{"formula": "indium gallium aluminum arsenide InGa2Al3As6", "sg": "P31m", "xc": "DFT-r2SCAN", "shear elastic modulus [GPa]": 42, "modulus of elasticity [GPa]": 105}
{"formula": "strontium tin tungsten oxide Sr16Sn7WO32", "sg": "P2/m", "xc": "r²SCANh", "ΔHf [eV/atom]": -2.64}
{"formula": "AgAl7F24", "sg": "P-1", "xc": "r²SCAN0", "ρ [g/cc]": 3.62, "energy above the lowest-energy combination of other phases [meV per atom]": 27}
{"formula": "CaLaAsTe", "sg": "R3m", "xc": "r²SCAN+rVV10", "atomic volume [Å³ per atom]": 30.8}
{"formula": "manganese titanium nitride Mn3TiN4", "sg": "I4/mmm", "xc": "DFT-r2SCAN", "ΔHf [eV/atom]": -0.92}
{"formula": "brownmillerite Sr2In2O5", "sg": "Ima2", "xc": "DFT-r2SCAN", "bulk elastic modulus [GPa]": 111}
{"formula": "W-Tc compound W2Tc3", "sg": "P42/mnm", "xc": "DFT-r2SCAN", "atomic volume [Å³ per atom]": 15.1}
{"formula": "MnGaSbO6", "sg": "P42nm", "xc": "r²SCAN+U", "atomic volume [Å³ per atom]": 10.2}